First-principles data

three-step thermal ALD of IrAl with Ir(CH2CHCH2)3, Al(CH3)2Cl and H2 pulses, in that order, on IrAl(110) with mixed Al–Ir termination, doses: 10 Pa for 2 s then 100 Pa for 10 s then 100 Pa for 10 s, with 5 s purges by a mean-field microkinetic model on rev-vdW-DF2 (worse than guessing on published processes) (remark: this model missed its lab check; the model has no sink for the precursor's carbon, so any that stays limits growth; some by-products' volatility is assumed; no growth of IrAl, with solid C favoured; that may be false, as this functional puts deposition too far uphill; not yet steady) => net Al growth per cycle (100 °C) 0.00 atoms/nm², net Ir growth per cycle (100 °C) 0.00 atoms/nm²
monoclinic hafnium oxide, carbon at the oxygen position, O site in a shell of 4 Hf, mean radius 2.20 Å, charge states -1 and -2 with net moments of 1 μB and 0 μB respectively by HISS (remark: one charge is never the lowest (negative U); such values missed their lab check) => emission width at 0 K (electron capture at charge -1) 0.51 eV